DFT results

tetragonal CuInS4Sn (110) [No. 95], slab: large; the study of adsorption in HSE06 (starting from r2SCAN+rVV10's structures); energy of hydrogen adsorption with the Heyd–Scuseria–Ernzerhof (HSE06) functional: 0.28 eV
413 MAX phase AlN3Ti4 (10-10); the study of adsorption in HSE06 (starting from r2SCAN's structures); energy of hydrogen adsorption with the Heyd–Scuseria–Ernzerhof (HSE06) functional: -0.82 eV; energy of nitrogen adsorption with the Heyd–Scuseria–Ernzerhof (HSE06) functional: -1.91 eV; hydrogen adsorption energy minus nitrogen adsorption energy with the HSE06 hybrid functional: 1.09 eV
orthorhombic Mn5Ti4V3 (011) [No. 38]; the study of adsorption in HSE06 (starting from r2SCAN's structures) (remark: on one of two sides that nearly tie); energy of hydrogen adsorption with the Heyd–Scuseria–Ernzerhof (HSE06) functional: -1.001 eV
orthorhombic C3HfTi2 (010) [No. 71]; the study of adsorption in HSE06 (starting from r2SCAN's structures); energy of hydrogen adsorption with the Heyd–Scuseria–Ernzerhof (HSE06) functional: -0.87 eV; energy of nitrogen adsorption with the Heyd–Scuseria–Ernzerhof (HSE06) functional: -0.24 eV; hydrogen adsorption energy minus nitrogen adsorption energy with the HSE06 hybrid functional: -0.64 eV